Computed values

According to r2SCAN+rVV10, the (110) surface of NaCuC2 (P4/mmm) (7.9 Å film) has an electron affinity of 3.72 eV. At the r²SCAN level, Ge5Si2 (Cm) shows a lattice constant a of 13.13 Å, a lattice constant b of 3.964 Å and a lattice constant c of 11.87 Å. According to GGA-PBEsol, a (010)-oriented film of Ba₄Ag₂N (approximately 12 Å thick, indexed in the ordered unit cell, with Sr on the outermost Ba sites) has a mean distance to the nearest neighbour of 2.678 Å, a height between the outermost atoms of 10.86 Å and a distance from a replaced site to the nearest atom of the rest of the film of 2.320 Å. At the SCAN+rVV10 level, Mo replacing Mn (next to 4 Co and 4 Mn) in Mn₂CoSn (F4̄3m) (1 of 16 replaced) shows a density of states within about 0.4 eV of the Fermi level of 0.828 states/eV per atom, a spin polarisation near the Fermi level of -42.34 %, a net spin moment of the cell of 59.8 μB and a largest spin moment on one atom of 3.560 μB. At the vdW-DF2 level, RuCo₂Ni₂RhAl₆ (Pmm2) shows a density of states within about 0.4 eV of the Fermi level of 0.397 states/eV per atom, a spin polarisation near the Fermi level of 0.99 % and a largest spin moment on one atom of 0.508 μB. According to GGA-PBEsol, NaCa₃Bi₂H (Immm) has a calculated smallest direct gap of 1.145 eV. At the r²SCAN level, a (001)-oriented film of TaMoB (approximately 8 Å thick, indexed in the ordered unit cell, with Ni on the outermost Mo sites) shows a density of states within about 0.2 eV of the Fermi level of 0.799 states/eV per atom. According to LDA, the (112̄0) facet of Cs₂KI₃ (P3̄m1) (film thickness 10.5 Å) has a surface energy of 0.25 J/m2. According to GGA-PBEsol, SrMg5Sn2O (Cm) has an energy of formation of -0.68 eV/atom. According to HSE, BaPtTeO6 (P312) has an energy of formation of -1.44 eV/atom. At the r²SCAN level, Hf₃ZrNb₂V₂N₈ (P1) shows an energy of formation of -1.55 eV/atom. According to GGA-PBEsol, V2Co2Zn (P4/mbm) (remark: without LO-TO splitting) has a top optical phonon of 329 cm-1. According to TM, Ba3SrLa2O6 (C2) (remark: doubtful: it includes the strain energy of another functional's geometry) has an energy of formation of -2.79 eV/atom. According to HISS, Ga replacing Al (site 3 of 4) in TiNi₂Al₅ (P2/m) (1 of 20 replaced) has a density of states within about 0.4 eV of the Fermi level of 0.375 states/eV per atom. At the r2SCAN+SOC level, Cu substituting for Pd in TiPdZn2 (F-43m) (1 in 8) (remark: doubtful) shows a substitution energy of 0.92 eV. At the PET-MAD-S 1.6 (machine-learned potential) level, YIn₂Sc₃Pd₆ (Immm) shows a shear modulus (Hill average) of 32.17 GPa, a Young's modulus (Hill average) of 87.37 GPa, a highest zone-centre vibration of the computed cell of 241.7 cm⁻¹, a Poisson's ratio (Hill average) of 0.358, a longitudinal speed of sound in a polycrystal of 4.182 km/s and a transverse speed of sound in a polycrystal of 1.968 km/s. According to r²SCAN, the (11-20) surface of NiCu5 (P-3m1) (7.5 Å film) has a mean distance to the nearest neighbour of 2.431 Å, a distance between the film's outermost nuclei of 6.172 Å and a shortest distance between two atoms of 2.317 Å. According to HSE, S replacing P (4-fold site) in Ca₂Pt₇GaP₃ (F222) (1 of 12 replaced) has a density of states within about 0.4 eV of the Fermi level of 0.241 states/eV per atom. According to HSE, Al replacing Sn (site 2 of 4) in a sheet of HfSn₄SSe₉ (12.5% Al doping) (remark: doubtful) has a net spin moment of the cell of 0.000 μB and a largest spin moment on one atom of 0.109 μB. According to rVV10, an ultrathin sheet of Re₂STe₃ (P1̄) (thickness of 2 layers) has a mean electron mass of 1.50 m_e. At the rMS-RPBEl level, a neutral Cu interstitial in Ge3BiGaTe6 (Cm) (33-atom cell, from the pure elements) (remark: doubtful: it includes the strain energy of another functional's geometry) shows a defect formation energy of 0.29 eV. At the r²SCAN level, the (101̄0) facet of Zr₃Ru₂NiGa₃ (P6̄2m) (film thickness 12.3 Å) shows a work function of 3.98 eV. According to HSE, Br replacing S (site 1 of 3) in BeLa₃LuS₇ (P6₃) (1 of 14 replaced) (remark: doubtful: it includes the strain energy of another functional's geometry) has a substitution energy of 0.76 eV. According to r²SCAN, the (001) facet of Hf₂Sb (I4/mmm) (film thickness 9.4 Å) has a mean distance to the nearest neighbour of 2.988 Å, a distance between the film's outermost nuclei of 7.671 Å and a shortest distance between two atoms of 2.980 Å. At the r²SCAN level, a neutral Ti-on-Ge antisite in ZrTi2GeO8 (Cmm2) (48-atom cell, from the pure elements) shows a defect formation energy of -4.94 eV. At the HSE level, the (100) surface of PtNi6Zn2 (C2/m) (3.8 Å film) shows a calculated band gap of 0.00 eV. According to vdW-DF3-opt2, the (110) surface of YSc2In2N5 (I4/mmm) (4.6 Å film) (remark: doubtful: it includes the strain energy of another functional's geometry) has a surface energy of 1.11 J/m2. At the HSE level, Mg6W3O14N (Cm) (middle pair) shows a lattice constant a of 10.17 Å, a lattice constant b of 11.40 Å, a lattice constant c of 10.07 Å and a shortest distance between the two N atoms of 3.159 Å. At the LDA level, a (101̄1)-oriented film of IrRh₂In₄ (approximately 8 Å thick, indexed in the ordered unit cell, with Pb on the outermost In sites) shows a density of states within about 0.2 eV of the Fermi level of 0.608 states/eV per atom. According to optPBE-vdW, Sc replacing Hf in HfTaV₂Ge₂ (P4mm) (1 of 4 replaced) has a density of states within about 0.4 eV of the Fermi level of 0.490 states/eV per atom. At the HSE level, a (010) film of Sc2Ni2Zn (about 8 Å thick (on the ordered crystal's own axes), with Ir for the outermost Ni) shows a calculated band gap of 0.00 eV. According to r²SCAN, NbMoNi₂Al₄ (P4̄m2) has a density of states within about 0.4 eV of the Fermi level of 0.815 states/eV per atom.